DFT results

With RPA@r²SCAN, we obtain for B6AsP3Sb2 [P1, no. 1] an enthalpy of mixing ΔH_mix from the Imm2 end members B3As2Sb and B3P2Sb of 3.381 meV atom⁻¹.